Calculated properties

* Si0.5Ge0.5(100)-(2×1):H surface (initially one H per dimer atom) with HF added at a coverage of 2.4 nm⁻², recoil ejection of GeH2 from the surface, kick along the outward normal to the group GeH2 as a whole, which has 1 Ge-Si and 1 Ge-Ge bonds to the surface and whose Ge lies 2.98 Å below the highest atom, 1.22 nm² cell at 0 K, one trajectory after a recoil of 5.64 eV: r²SCAN molecular dynamics GeH2 kinetic energy perpendicular to the surface at 14.8 fs 4.74 eV, GeH2 kinetic energy perpendicular to the surface at 29.8 fs 3.23 eV, GeH2 kinetic energy perpendicular to the surface at 49.3 fs 1.67 eV, GeH2 kinetic energy perpendicular to the surface at 80.8 fs 0.54 eV, GeH2 kinetic energy perpendicular to the surface at 137.8 fs 0.20 eV, GeH2 kinetic energy perpendicular to the surface at 223.3 fs 0.11 eV